Computed values

When MnFe2MgN in P4/mmm (+1% biaxial strain in the (001) plane) is calculated with LDA+SOC, the net magnetic moment is 0.71 μB/atom. When ReRbO3Cl in P21/m is calculated with HSE12, the net magnetic moment is 0.16 μB/atom.